Crystal  System  Theory  Remark  Result
Σ29 (730)[001] symmetric tilt grain boundary in fcc Ir  -  r²SCAN  this method missed its lab check  grain boundary energy 1.853 J/m²; excess volume per area 0.41 Å
the Si vacancy on Si-terminated CuAl2-type Ta2Si(211)  top atoms shifted to the lowest form found in the cut's own cell  PBEsol + transition-state theory with r²SCAN vibrations  the same calculation in r2SCAN missed its lab check on pure metals' adatoms; this form of the face wouldn't be stable in equilibrium  log10 of the defect's own diffusion coefficient in cm²/s at 300 °C (along [-111]) -13.1; log10 of the surface mass-transport diffusivity δD in cm³/s at 100 °C (along [-111], stoichiometric crystal) -30.2; log10 of the surface mass-transport diffusivity δD in cm³/s at 300 °C (along [-111], stoichiometric crystal) -23.1; log10 of the surface mass-transport diffusivity δD in cm³/s at 400 °C (along [-111], stoichiometric crystal) -21.2
gaseous [MoI5]2  -  ωB97M-V//PBE0-D3(BJ)  spin-contaminated; a ground state's spin is unsure  energy of the broken-symmetry singlet relative to the triplet 0.0 kJ/mol
bare copper(111)  reaction [C2H5O]* + RuCp2 → C5H5* + [C2H5O]Ru(C5H5) (RuCp2 = bis(cyclopentadienyl)ruthenium) at a full inhibitor layer of ethanol (bound by EtOH → C2H5O* + ½ H2; 4.7 per nm²), less one molecule per cell,, 1.48 nm² cell  optB88-vdW//r²SCAN+rVV10  not checked against measurements; a lower path may exist; an inhibitor lifts off the surface, over an unknown barrier; from a constrained structure, not a true saddle; the true top may be higher  transition-state energy (relative to the separated reactants) 1.97 eV; activation barrier (from the adsorbed state) 2.73 eV